DFT results

near-interface oxygen vacancy in a-ZrO2/a-Al2O3, depth in a-Al2O3 = 5.2 Å, relative to interface 1
functional: r2SCAN
remark: one site in one model; a metastable level in HSE06; a nearby site is lower; a lower state of another sort isn't counted; a lower structure may be missing; the same calculation in HSE06 missed its lab check
transition level above valence band of amorphous ZrO2 (+2/+1): 1.92 eV